First-principles data

We ran r²SCAN on orthorhombic Gd3Tl5 (space group Cmcm) and found that its B0 is 59 GPa.
When monoclinic In2Ga4O9 (space group C2/m) is calculated with GGA-PBEsol, the B0 is 151 GPa.
We ran r²SCAN+rVV10 on tetragonal ordered InAs0.75P0.25 (space group I-42m) and found that its B0 is 63 GPa.
We ran r²SCAN on tetragonal NbO(AsO4) (space group P4/n) and found that its B0 is 59 GPa.
We ran r²SCAN on tetragonal NpPt2Zn4 (space group P42/mnm) and found that its B0 is 119 GPa.
When tetragonal LiCuGa2Te4 (space group I-4) is calculated with r²SCAN+rVV10, the B0 is 44 GPa.
We ran r²SCAN on Cd3SeS2 (space group Fdd2) and found that its B0 is 57 GPa.
We ran r²SCAN+U on Mn2Te3O8 (space group C2/c) and found that its B0 is 43 GPa.
We ran r²SCAN on LiSr3Pd (space group Pnma) and found that its B0 is 17 GPa.
When tetragonal Ti3Pd5 (space group P4/mmm) is calculated with r²SCAN, the B0 is 177 GPa.
When orthorhombic Ti2Rh5Ga (space group Pbam) is calculated with r²SCAN, the B0 is 233 GPa.
When monoclinic Sr5FeMo4O15 (space group C2/m) is calculated with r²SCAN, the B0 is 180 GPa.
We ran r²SCAN on trigonal Ga2V4O9 (space group P-3c1) and found that its B0 is 227 GPa.
When trigonal HfAl4C4 (space group P-3m1) is calculated with LDA, the B0 is 193 GPa.
When tetragonal LiSr2NiN2 (space group P42/mnm) is calculated with r²SCAN, the B0 is 70 GPa.
When orthorhombic Th2CI3 (space group Pbcn) is calculated with r²SCAN+D4, the B0 is 25 GPa.
We ran r²SCAN+rVV10 on rhombohedral BaHf(BO3)2 (space group R-3c) and found that its B0 is 104 GPa.
We ran r²SCAN+rVV10 on hexagonal LaAuIn (space group P-62m) and found that its B0 is 82 GPa.
When tetragonal LaCuSb2 (space group P4/nmm) is calculated with r²SCAN+rVV10, the B0 is 73 GPa.
We ran r²SCAN on hexagonal CaNi4C (space group P6/mmm) and found that its B0 is 148 GPa.
We ran r²SCAN on γ2-Mn5Al8 and found that its B0 is 87 GPa.
When Rb2CaCl4 (space group I4/mmm) is calculated with r²SCAN, the B0 is 21 GPa.
We ran r²SCAN+rVV10 on monoclinic Ge2P2S6 (space group Pc) and found that its B0 is 18 GPa.
We ran r²SCAN+rVV10 on monoclinic AgAuTeSe3 (space group P21/m) and found that its B0 is 36 GPa.